Within r2SCAN+SOC, K2ZrTaN6 [I4/mmm] is found to have a density of electronic states g(E) within roughly 0.4 eV on either side of the Fermi level of 0.999 states/eV per atom. Within PET-OMAD-S+D3(BJ) (machine-learned potential), CO2 [R-3c] (under 2 GPa pressure) is found to have a lowest optical phonon frequency at Γ (imaginary shown as negative) of 34.54 cm-1. Rh4CoNiAl6 [C2/m] was studied in DFT (PBEsol), where its volume per atom equals 12.7 Å³ per atom. Within rev-vdW-DF2, PbSi4C5 [Cm] (remark: doubtful: it includes the strain energy of another functional's geometry) is found to have an E_f of 0.13 eV per atom. Within DFT (PBEsol), Ba3SiBr2 [Immm] is found to have an E_f of -1.39 eV per atom. Within MACE-MPA-0 (machine-learned potential), AgInSb [I4mm] is found to have an E_f of 0.08 eV per atom. Within GW (G0W0@r2SCAN), Bi3GaS3Te3 [Pm] (+2.4% biaxial strain in the (001) plane, other dimensions held) is found to have a calculated electronic band gap of 1.15 eV. Within DFT (PBEsol), ordered Zr0.5Ti1.5B [P-1] is found to have a volume per atom of 13.6 Å³ per atom. Y2Co5Sb2 [P4/mmm] was studied in DFT (r2SCAN) (remark: doubtful), where its C44 equals 12.27 GPa, its m_L (most magnetic element) equals 0.070 Bohr magnetons, its ν (Hill average) equals 0.384, its polycrystalline longitudinal elastic wave velocity v_l equals 3.846 km/s, its S-wave velocity of the polycrystalline material equals 1.672 km/s and its θ_D from elastic constants equals 216.3 K. Within rev-vdW-DF2, MoZrSe3Te [Pm] is found to have a density of electronic states g(E) within roughly 0.2 eV on either side of the Fermi level of 0.652 states/eV per atom. Within DFT (PBEsol), LiBC4N4 [P-43m] is found to have a conduction-band effective mass of 3.33 m₀. Ru2CoPt4Ag [P4/mmm] was studied in DFT (PBEsol) (remark: without LO-TO splitting), where its highest phonon wavenumber at q = 0 (without LO–TO splitting) equals 232 cm-1. Cd6HgTe7 [R3m] was studied in hybrid DFT (HSE06), where its calculated electronic band gap equals 1.06 eV. Within DFT (LDA), CaMnO2 [P4/mmm] (in the unit cell of CaFeO2) is found to have a total magnetic moment per atom of 0.83 μB/atom. Ba2MnB2O6 [R-3m] was studied in DFT (PBEsol) (remark: not the ground state), where its volume per atom equals 12.6 Å³ per atom. TeAsBr [P3m1] was studied in TASK, where its harmonic average of the effective mass of holes over crystal directions equals 0.818 m₀.